Computed values

Crystal  Symmetry  System  Theory  Remark  Result
AlIn8As9  Cm  close pair  PBEsol  -  binding energy E_b of the defect pair (negative for attraction) -0.002 eV
Mo2SSe2Te  -  freestanding sheet  mBEEF  doubtful  CBM depth below vacuum 3.84 eV
RuPt2Ni2Al5  P4mm  neutral Ni monovacancy (V_Ni) (14-fold site), 40-atom cell  r2SCAN  -  average outward displacement of the defect's nearest neighbors -0.016 Å; greatest distance moved by any host atom 0.080 Å
CoAsS  Pmn2_1  -  HSE06  -  computed smallest valence-to-conduction band gap at the same k-point 1.773 eV
Sr2TeH2  C2/m  -  PBEsol  doubtful: it relaxed to a cell whose proportions differ from the given one's by over 8%  average volume per atom 21.6 Å3/atom
Sc2ZnAl3  P63/mmc  (10-10) surface, 9.2 Å film  r2SCAN  -  surface energy 1.44 J/m²
Y6Si2AsTe3  P-1  -  PBEsol  -  density of states within about 0.4 eV of the Fermi energy 0.247 states/eV per atom
Y6P5Bi  C2/m  -  PET-OMAD-S (machine-learned potential)  -  Θ_D (elastic) 356.1 K
HfPt2  -  (101)-oriented film, about 13 Å thick ({301} on the underlying tetragonal axes), with Cu for the outermost Pt  HISS+SOC  -  density of states within about 0.2 eV of the Fermi energy 0.343 states/eV per atom
Pb3SnSe4  I4/mmm  (100) slab, 6.1 Å film  r2SCAN+rVV10  -  E_vac − E_VBM 4.36 eV
NaLi3Mn2Br4Cl4  Pm  -  SCAN  doubtful: it includes the strain energy of another functional's geometry  ΔH_f -1.74 eV per atom
YAuIn  P-62m  (10-10) slab, 19.8 Å film  r2SCAN+SOC  -  workfunction 3.53 eV
Cd2Hg3Se2TeS2  Pm  -  PET-OMat-S (machine-learned potential)  -  Hill shear modulus 14.64 GPa; Young's modulus E in the Hill approximation 39.41 GPa; ω_max(Γ) of the simulation cell 245.3 cm⁻¹; alloy formation enthalpy from the R3m parent compounds Cd2Hg3Se2Te3 and Cd2Hg3Se2S3 15.45 meV per atom; ν_VRH 0.346; longitudinal wave velocity of the polycrystalline aggregate 3.095 km/s
pyrite-type RuO2  -  Y atom occupying a Ru lattice site (Y_Ru), 1 in 8  r2SCAN-L  doubtful: it includes the strain energy of another functional's geometry  energy of substitution -5.06 eV
MoIrCo3Ni3  P-4m2  Fe atom occupying a Ni lattice site (Fe_Ni) (next to 4 Co, 4 Ir and 4 Ni), 1 in 12  PBEsol  -  energy of substitution -0.22 eV
ZnTe  F-43m  Nb atom occupying a Zn lattice site (Nb_Zn), 1 in 16  M05-2X  -  total spin moment per cell 3 Bohr magnetons; max. atomic spin moment m_s 2.073 Bohr magnetons